r²SCAN run on amorphous InGaZnO₄ cooled from the melt at 3 K/ps, Ga atom (bonded to 5 O; 3.85 Å from the defect) at an O vacancy holding one H (charge -1; as H on metal; the missing O was bonded to 3 In; nearest metals In at 1.6 Å, In at 2.1 Å, In at 2.2 Å, Ga at 2.9 Å and Ga at 3.5 Å) (remark: such values missed their lab check; a learned potential made the glass; metals trap two of the electrons, and in HSE06 such forms are almost never as stable as charge +1) finished: nuclear quadrupole coupling constant C_Q of ⁷¹Ga = 5.5 MHz, η (EFG) = 0.35
GGA-PBEsol run on Cl substituting for Mo at the (112)[1-10] symmetric tilt grain boundary in C11b MoSi2, one solute atom per 0.82 nm² (remark: not checked against measurements) finished: change in Griffith work of interfacial separation per solute atom (Rice-Wang, negative if embrittling), solute at the energetically preferred site on either fracture surface = -4.61 eV
LDA on r2SCAN+rVV10 geometries run on Ce replacing Al at the 180° (10-10) DW in wurtzite-phase AlN, IDB* (zigzag) domain wall, total defect charge q = +1, one per 93 Å² of wall area, no bowing or kinks during wall motion (remark: not checked against measurements; uncorrected for its images' field, which can attract the wall) finished: ΔE‡ of the domain-wall step through the defect, easier direction = 2.720 eV, migration barrier for the domain-wall step through the defect, harder direction = 2.861 eV, largest overall uphill energy for the domain wall to get past the defect, easier of the two directions = 3.088 eV, Ea for domain-wall motion past the defect (overall, hard direction) = 3.127 eV
r2SCAN+rVV10 run on bare W(110), reaction HfCp2Me2 → Hf(C5H5)2Me* + Me* (HfCp2Me2 = bis(cyclopentadienyl)dimethylhafnium) at a full inhibitor layer of trimethoxy(propyl)silane (bound by Si(nPr)(OMe)3 → SiC5H13O2* + CH2O* + ½ H2; 2.0 per nm²), 1.48 nm² cell (remark: an unconfirmed saddle; the inhibitors move aside, over an unknown barrier) finished: reacting Hf–C bond distance at the saddle point = 3.12 angstrom, reacting C–W bond distance at the saddle point = 3.95 angstrom
r²SCAN run on amorphous In-Zn oxide (In:Zn = 2:1), Zn atom (bonded to 4 O; 3.70 Å from the defect) at interstitial H (charge -1; as a hydroxyl; nearest metals Zn at 2.2 Å, In at 2.6 Å, Zn at 2.9 Å, In at 3.1 Å and In at 3.1 Å) (remark: such values missed their lab check; a learned potential made the glass; the structure isn't a minimum in HSE06; it may ionize in a larger cell; metals trap two of the electrons, and in HSE06 such forms are almost never as stable as charge +1; includes a lasting rearrangement of the glass) finished: nuclear quadrupole coupling constant C_Q of ⁶⁷Zn = 18.0 MHz, η (EFG) = 0.53
r²SCAN run on an O vacancy with added S near the interface of amorphous HfO2 on amorphous InGaZnO4, 0.8 Å into the amorphous InGaZnO4 from interface 1 (remark: one site in one model; a nearby site is lower; a lower state of another sort isn't counted; includes a wider rearrangement of the stack; a lower structure may be missing; the passivant doesn't stay bonded at the defect; not checked against measurements) finished: passivation reaction energy (negative if exothermic) exchanging atoms with orthorhombic S8 (Fermi level at mid-gap of amorphous InGaZnO4) = -1.17 eV, passivation reaction energy using H₂S as the source and giving off H₂ (negative for exothermic), with EF at mid-gap of amorphous InGaZnO₄ = -0.89 eV
PBEsol + Boltzmann transport with a constant relaxation time run on Mg₃Pd [P6₃/mmc], structure optimized with r2SCAN (remark: the same calculation in r2SCAN missed its lab check on Hall coefficients for a constant mean free path; a component's sign depends on the scattering that is assumed) finished: ordinary RH (B ∥ a, B → 0, 295 K) = 0.152 ×10⁻¹⁰ m³/C, weak-field ordinary Hall constant at 295 K for a c-axis field (positive if hole-like) = 1.09 ×10⁻¹⁰ m³/C, direction-averaged ordinary low-field Hall coefficient RH at 295 K (negative for electrons) = 0.465 ×10⁻¹⁰ m³/C
r2SCAN+rVV10 run on pristine p(2×2)-reconstructed Si(100) with buckled dimers, C atom (bonded to 2 H and 2 C; 2.9 Å above the adsorbate-free surface's top heavy atom) of intact adsorbed BuSH, areal coverage of 0.85 per square nanometer finished: smallest bonded C–H distance = 1.09 angstrom, largest bond length d(C–H) = 1.10 angstrom, minimum C–C bond length = 1.52 angstrom, maximum C–C bond length = 1.53 angstrom